cubic Ag (elemental silver) [Fm$\bar{3}$m, #225], (110) slab, 10.0 Å thick film; DFT (LDA); density of states at the Fermi level: 0.243 states/eV per atom
rock-salt NbC [Fm-3m], (110) surface, 14.3 Å film; DFT-PBE; density of states at the Fermi level: 0.429 states/eV per atom
trigonal VSeTe [P$\bar{3}$m1, #164], two-dimensional crystal, 1L; rev-vdW-DF2; density of states at the Fermi level: 0.297 states/eV per atom; spin polarisation near the Fermi level: -8.45 %; largest spin moment on one atom: 0.897 μB
orthorhombic HfMoP$_{2}$ [Imm2, #44], (010) slab, 5.1 Å thick film; DFT-PBE; density of states at the Fermi level: 0.816 states/eV per atom